Calculated properties

Formula	Space group	Functional	ħω_ph at 50% of cumulative ρ(77 K) [meV]
orthorhombic PtW	Pmma	PBEsol + spin-orbit coupling	16
orthorhombic BaPd	Cmcm	DFT-r2SCAN	7.1